When VRhIr2 (No. 40) is calculated with r2SCAN meta-GGA, the imaginary part of the interband dielectric function at 0.5 eV is 55, the imaginary part of the interband dielectric function at 0.75 eV is 43, the imaginary part of the interband dielectric function at 1 eV is 37, the imaginary part of the interband dielectric function at 1.25 eV is 47, the imaginary part of the interband dielectric function at 1.5 eV is 52 and the imaginary part of the interband dielectric function at 2 eV is 57.
When Sc4Ir2Zn (No. 166) is calculated with r2SCAN meta-GGA, the CIELAB lightness is 72, the CIELAB a* is 1, the CIELAB b* is 6 and the CIE 1976 a,b chroma is 6.